Si(100)-(2×1) with one OH and one H coadsorbed on each dimer in a non-alternating arrangement along the row, Br atom (bonded to Hf; one of 4 alike) of intact adsorbed HfBr4, adsorbate coverage of 0.85 per nm² by r²SCAN+rVV10 => bond length d(Br-Hf) 2.50 Å, perpendicular height above the outermost heavy atom of the adsorbate-free substrate 2.8 Å
HfO2(001) (monoclinic, aminated, 3.8 bridging NH2 + 3.8 bridging OH per nm²), Br atom (bonded to Hf of the surface; accepting an H bond from N, accepting 2 H bonds from O) of reacted HBr (split into Br (on Hf) and H (on O)), adsorbate coverage of 0.95 per nm² by r²SCAN+rVV10 (remark: the surface is metastable, as it has a lower form; other products may be lower) => d(Br–Hf_surf) 2.94 Å, length of the shortest hydrogen bond accepted from O (H to acceptor) 2.22 Å, H-bond distance as acceptor, measured to the H on the donor N 2.64 Å, perpendicular height above the outermost heavy atom of the adsorbate-free substrate 1.4 Å
β-Si3N4(0001) with 6.0 NH2 and 6.0 NH per nm², Br atom (bonded to Hf; accepting 2 H bonds from N; one of 4 alike) of intact adsorbed HfBr4, coverage 0.67 per nm² by r²SCAN+rVV10 => bond length d(Br-Hf) 2.54 Å, length of the shortest hydrogen bond accepted from N (H to acceptor) 2.60 Å, perpendicular height above the outermost heavy atom of the adsorbate-free substrate 2.2 Å
α-cristobalite SiO2(101) slab with single (Q3) silanols at a coverage of 4.9 nm⁻², Br atom (in Br2HHfO; bonded to Hf; one of 2 alike) of the adsorbed product of the step O-HfBr3* + H2O → O-HfBr2(OH)* + HBr (earlier: HfBr4 binds at O-H and loses Br as HBr), adsorbate coverage of 0.61 per nm² by r²SCAN+rVV10 (remark: the product may have lower forms) => bond length d(Br-Hf) 2.49 Å, perpendicular height above the outermost heavy atom of the adsorbate-free substrate 2.9 Å